DFT results

interstitial N at the coincidence interface of B20 CoSi(001) with Ru(0001), one solute atom per 0.96 nm², matched at 5:15 surface cells, rotated by 11.6°, Ru strained by 2.5% and -1.4% by r2SCAN (remark: not checked against measurements; an idealized interface, with no sites tried inside the Ru; the host has moments that may be an artifact; the interface was relaxed in a higher electronic state; the conductor would break within itself first) => bulk-to-free-surface segregation energy of an interstitial solute, bulk CoSi to CoSi fracture surface (negative ⇒ segregation favoured) -3.17 eV
hydrogen interstitial at the coincident-site interface joining B20 CoSi(001) to the Ti-terminated TiN(111) face, one solute atom per 1.15 nm², matched at 6:15 surface cells, rotated by 0°, TiN strained by 1.5% and -2.4% by r2SCAN (remark: not checked against measurements; an idealized interface, with no sites tried inside the TiN; the host has moments that may be an artifact; the interface was relaxed in a higher electronic state; the conductor would break within itself first) => bulk-to-free-surface segregation energy of an interstitial solute, bulk CoSi to CoSi fracture surface (negative ⇒ segregation favoured) -1.29 eV